Simulation summary

* LaPt6Ga4 in P-6m2, Hg on the Ga site (HgGa) (9-fold site), 1 in every 12 substituted: r2SCAN DOS within ~0.4 eV of E_F 0.391 states/eV per atom
* CdHgTe2 in P3m1, (11-20)-oriented surface, 6.9 Å slab: PBEsol theoretical E_g (direct) 1.429 eV
* V in Im-3m, (001) surface, 5.9 Å film: PBEsol vacuum work function 3.82 eV; vs measured: V (bcc, Im-3m): work function 4.3 eV (photoelectric emission)
* U3RuRh2Sn3 in P-6: r2SCAN DOS within ~0.4 eV of E_F 0.941 states/eV per atom, spin polarisation near the Fermi level 55.36 %, largest atomic spin magnetic moment 2.130 μ_B
* RuAgCu2 in P3m1: PBEsol isotropic aggregate V_P 4.998 km s⁻¹, polycrystalline transverse sound velocity 2.348 km s⁻¹, Debye temperature (elastic) 331.7 K
* Ca5Ag4Zn in P4/mmm, (101)-oriented surface, 7.2 Å slab: HSE06 (remark: doubtful: it includes the strain energy of another functional's geometry) surface energy 0.70 J/m2
* RhPd3Te6 in R3, Fe on the Pd site (FePd) (site 2 of 3), 1 in every 12 substituted: PBEsol (remark: doubtful) substitutional energy 0.82 eV
* ScPdGa4 in P21/m, Hg substituting for Ga (10-fold site), 1 in 16: OFR2 DOS within ~0.4 eV of E_F 0.314 states/eV per atom
* Ru6Al4SiGe in C2/m: LDA (remark: doubtful: it includes the strain energy of another functional's geometry) ΔH_f -0.63 eV per atom
* V4AlGa in Cmmm: r2SCAN average volume per atom 13.9 Å³/atom
* La5Ir2Zn5, (100)-oriented film, about 12 Å thick, orientation given in the ordered crystal's axes, with scandium in place of the outermost lanthanum: r2SCAN vacuum work function 3.09 eV
* Ag2In9Pb in C2/m, distant pair: SOGGA11 DOS within ~0.4 eV of E_F 0.421 states/eV per atom
* ZrIrAs in P31m, neutral missing As atom (VAs) (next to 6 Ir and 3 Zr), 27-atom supercell: HISS DOS within ~0.4 eV of E_F 0.247 states/eV per atom
* B7N4P3 in Cm: HSE06+D3 (remark: doubtful: the k-points may have missed a band edge, or a crossing of bands) theoretical bandgap energy 1.40 eV
* Nb2Ir2GaSb in I-42d: PBE0 theoretical bandgap energy 1.64 eV
* Sc2AgGa2 in C2/m: r2SCAN lattice parameter along the a axis 10.34 Å, b lattice parameter 4.248 Å, lattice constant c 9.770 Å, density 5.839 g/cm3, ⟨d_NN⟩ 2.668 Å, conventional unit cell angle β 116.6 °